SnMo6Se2S6 (R-3): theory against experiment

Band gap. Experiment gives 0 eV (a metal, no gap). Calculations give 0.00 eV with r2SCAN meta-GGA.